Simulation summary

1. PbCd4S3Se2 (space group Imm2): Hartree-Fock calculated lowest direct bandgap 7.189 eV